Ba4H4At3Cl (I4mm, no. 107) by optB88-vdW → mixing energy relative to BaHAt and BaHCl in the P4/nmm structure 27.67 meV/atom
Ba2H2AtCl (P4mm, no. 99) by r2SCAN+rVV10 (remark: doubtful: the cell and its end members may not have kept one structure) → mixing energy relative to BaHAt and BaHCl in the P4/nmm structure 33.36 meV/atom
Ba4H4AtCl3 (I4mm) by WC (remark: doubtful: it includes the strain energy of another functional's geometry) → mixing energy relative to BaHAt and BaHCl in the P4/nmm structure 43.17 meV/atom